tetragonal Nb₂VAu₂ (space group I4/mmm, No. 139) by HSE → average volume per atom 16.6 A^3/atom
rhombohedral CaIn₂SnO₆ (space group R3, No. 146) by HSE → calculated bandgap energy 3.35 eV
Cd3BeS2Te2 (space group R3m) by HSE → calculated minimum direct band gap 0.888 eV
monoclinic CaAlInO₄ (space group P2₁/m, No. 11) by GGA-PBEsol → Voigt–Reuss–Hill shear modulus 49.17 GPa, aggregate Young's modulus Y (VRH) 130.6 GPa, Γ-point frequency of the computational cell's topmost phonon branch 678.6 cm^-1, excess enthalpy over a mechanical mixture of P21/m CaAl₂O₄ and P21/m CaIn₂O₄ 26.3 meV atom⁻¹, Poisson's ratio νH in the Hill approximation 0.328, longitudinal acoustic velocity (polycrystalline average) 6.304 km/s